Q: What does r2SCAN+rVV10 give for Co1 Ge1 Pt1 Si1 [Pmc21] (-4.5% uniaxial strain along [100])?
A: The N(E) within ~0.2 eV of EF is 0.281 states/eV per atom.